Compound & Symmetry & Case & Functional & Remark & Result \\
\hline
diffusion of the pair of substitutional Cu and a vacancy on Ru sites along the Σ3 (112)[1-10] symmetric tilt grain boundary in CsCl-type RuAl & - & - & r2SCAN meta-GGA & not checked against measurements & migration barrier along [1$\bar{1}$0] 2.36 eV \\
cubic zirconium nitride & Fm$\bar{3}$m, No. 225 & vacancy-mediated migration of iridium, substituting for Zr, as a complex with a vacant Zr site & r2SCAN meta-GGA & not checked against measurements; activation energies built on it missed their lab check & migration barrier in all three dimensions 2.60 eV; E$_{saddle}$,max (solute hops) − E$_{min}$ (solute–vacancy pair) 2.60 eV \\
diffusion of the pair of substitutional Si and a vacancy on Ta sites along the (11-21) twin boundary in WC-type TaN & - & - & RPBE & not checked against measurements & migration barrier along [1$\bar{1}$00] 2.78 eV; migration barrier along [11$\bar{2}$$\bar{6}$] 2.78 eV \\
ZrSi2 & Cmcm & K migration by the vacancy mechanism, on Si's site, paired with a vacancy of Si, axes c < a < b & PBEsol on r²SCAN geometries & not checked against measurements; activation energies built on it missed their lab check & migration energy along [100] 1.82 eV; upper bound on the migration barrier within the (010) plane 1.87 eV; upper bound on the migration barrier for three-dimensional diffusion 3.07 eV; E$_{saddle}$,max (solute hops) − E$_{min}$ (solute–vacancy pair) 1.82 eV \\
TiSi2 & Fddd & Rh migration by the vacancy mechanism, starting from Rh on Si's site and a vacancy of Si, whose lowest pair has Rh moved to Ti's site, axes a < b < c & RPBE on r²SCAN geometries & not checked against measurements; activation energies built on it missed their lab check & migration barrier in all three dimensions 1.34 eV; E$_{saddle}$,max (solute hops) − E$_{min}$ (solute–vacancy pair) 1.35 eV \\
c-boron nitride & - & Mn$_{i}$ migration, path: the lowest for long-range travel, charge +2 & DFT (PBEsol) & a change of spin could lower the barrier; not checked against measurements & diffusion energy barrier 2.88 eV \\
hexagonal hafnium & P6$_{3}$/mmc, No. 194 & vacancy-mediated migration of beryllium, substituting for Hf, as a complex with a vacant Hf site & RPBE on r²SCAN geometries & not checked against measurements & migration barrier within the (001) plane 0.78 eV; upper bound on the migration barrier for three-dimensional diffusion 0.90 eV; E$_{saddle}$,max (solute hops) − E$_{min}$ (solute–vacancy pair) 0.78 eV; solute–vacancy binding energy (positive = attractive) -0.02 eV \\
WC & P-6m2 & Pt migration by the vacancy mechanism, on W's site, paired with a vacancy of W & RPBE on r²SCAN geometries & not checked against measurements; activation energies built on it missed their lab check & migration barrier within the (001) plane 3.98 eV; upper bound on the migration barrier for three-dimensional diffusion 4.33 eV; E$_{saddle}$,max (solute hops) − E$_{min}$ (solute–vacancy pair) 3.44 eV \\
diffusion of the pair of substitutional S and a vacancy on Si sites along the coincidence interface of tetragonal MoSi2(110) with N-terminated WC-type TaN(0001) & - & commensurate 4:9 interface supercell, rotated 0.1°, TaN strained 2.8%/2.5% & r2SCAN meta-GGA & this method missed its lab check; an idealized interface & migration barrier along [$\bar{1}$11] 2.37 eV; E$_{m}$ (in-plane, ⊥ [$\bar{1}$11]) 2.37 eV; migration barrier along the easiest direction, referenced to bulk 1.22 eV; migration barrier in the easiest direction minus the bulk's, plus the segregation energy -0.16 eV \\
cubic scandium oxide & Ia$\bar{3}$, No. 206 & vacancy-mediated aluminum diffusion on the scandium sublattice, path: the lowest for long-range travel, charge -3 & HSE06 hybrid DFT & the pair may not be bound; not checked against measurements & diffusion energy barrier 2.15 eV \\
hexagonal titanium & P6$_{3}$/mmc, No. 194 & Pd$_{i}$ migration & PBEsol on r²SCAN geometries & not checked against measurements; a lower path may be missing; activation energies built on it missed their lab check & migration barrier within the (001) plane 0.40 eV; upper bound on the migration barrier for three-dimensional diffusion 0.40 eV \\
diffusion of the substitutional W–Rh-vacancy pair along the Σ3 (112)[1$\bar{1}$0] STGB of CsCl-type RhAl & - & - & RPBE & not checked against measurements; a path might leave an antisite behind & migration barrier along [11$\bar{1}$] 3.57 eV; migration barrier along the easiest direction, referenced to bulk -0.21 eV; migration barrier in the easiest direction minus the bulk's, plus the segregation energy -0.87 eV \\
hexagonal vanadium nitride & P$\bar{6}$m2, No. 187 & vacancy-mediated migration of indium, V-site substitutional–vacancy pair, vacancy also on the V site & RPBE on r²SCAN geometries & not checked against measurements; a structure wasn't relaxed in its final electronic state; activation energies built on it missed their lab check & migration barrier within the (001) plane 2.49 eV; upper bound on the migration barrier for three-dimensional diffusion 2.74 eV; E$_{saddle}$,max (solute hops) − E$_{min}$ (solute–vacancy pair) 1.31 eV \\
hexagonal osmium & P6$_{3}$/mmc, No. 194 & vacancy-mediated migration of titanium, substituting for Os, as a complex with a vacant Os site & optB86b-vdW on r²SCAN geometries & not checked against measurements & migration barrier within the (001) plane 3.07 eV; upper bound on the migration barrier for three-dimensional diffusion 3.15 eV; E$_{saddle}$,max (solute hops) − E$_{min}$ (solute–vacancy pair) 1.53 eV; solute–vacancy binding energy (positive = attractive) 0.05 eV \\
Ta4N3 & I4/mmm & Au migration by the interstitial mechanism, vacancy-ordered rock-salt structure & r2SCAN meta-GGA & not checked against measurements; the ideal crystal is unstable in this method; a lower path may be missing & migration barrier within the (001) plane 4.09 eV; upper bound on the migration barrier for three-dimensional diffusion 4.45 eV; solution energy at the highest saddle point, relative to bulk Au 10.30 eV \\
tetragonal molybdenum disilicide & I4/mmm, No. 139 & vacancy-mediated migration of rhodium, substituting for Mo, as a complex with a vacant Mo site & r2SCAN meta-GGA & not checked against measurements; an upper bound; activation energies built on it missed their lab check & migration barrier within the (001) plane 6.06 eV; upper bound on the migration barrier for three-dimensional diffusion 7.38 eV; E$_{saddle}$,max (solute hops) − E$_{min}$ (solute–vacancy pair) 3.86 eV \\